Simulation summary

At the hybrid DFT (HSE06) level, hexagonal AlCaCu (space group P-6m2) (remark: doubtful: it includes the strain energy of another functional's geometry) shows a total energy with respect to the P-62m structure of 59.22 meV per atom.
At the WC level, tetragonal SiTi2 (space group P4/nmm) (remark: doubtful: it includes the strain energy of another functional's geometry) shows a total energy with respect to the P-62m structure of 53.38 meV per atom.
At the PET-OMAD-S (machine-learned potential) level, TiNbGe (space group P4/nmm) shows a total energy with respect to the P-62m structure of 61.58 meV per atom.